Simulation summary

DFT (r2SCAN) gives antisite B on the N sublattice paired with antisite B on the N sublattice in hexagonal boron nitride (at the measured lattice, charge -2, atom: N with 3 B at 1.38 to 1.44 Å, 2.5 Å from the defect) a QTAIM atomic charge of N in the ground state of -2.24 e and a Bader charge difference Δq of N (defective minus pristine crystal) of -0.02 e.
r²SCAN on r²SCAN+rVV10 geometries gives an N atom (bonded to 3 F, and to Hf of the surface) of intact adsorbed NF3 on (001) facet of monoclinic-phase HfO2, fluorinated to 7.6 bridging F per nm² (areal coverage of 0.95 per square nanometer) (remark: one of several forms of this termination; the surface is metastable, as it has a lower form; at best metastable, as a reacted form is lower; less sure, as electrons probably drifted into a level that the hole pulls down) a Bader charge of N with the core hole (hole charge included) of 0.54 e and a number of electrons gained by the adsorbate on core-hole formation from Bader analysis, which overestimates the charge transfer of 0.27.